Calculated properties

At the HSE06@PBE level, alpha-CdSO4 (100) (13.2 Å film) shows an electron affinity (EA) of 4.40 eV. At the GGA-PBEsol level, FeSi-type CrSi (001) (4.5 Å film) (remark: doubtful) shows a density of states within about 0.2 eV of the Fermi energy of 0.590 states/eV per atom. At the GGA-PBEsol level, AgGaO2 (silver gallium oxide) (space group P3m1) (remark: doubtful) shows a density of states within about 0.2 eV of the Fermi energy of 0.183 states/eV per atom. At the vdW-DF-C09 level, an In dopant on a Sn site in SnSb2Se2Te2 (space group R3m) (1 in 4) (remark: doubtful: it includes the strain energy of another functional's geometry) shows a substitution energy of 0.09 eV.